HSE06 run on Ga5AlP2As4 [#156], Ge dopant on a P site (Ge_P) (site 2 of 2), sublattice concentration 1/8 finished: computed maximum gap around the Fermi energy = 1.443 eV, computed electronic gap between occupied and empty levels = 0.000 eV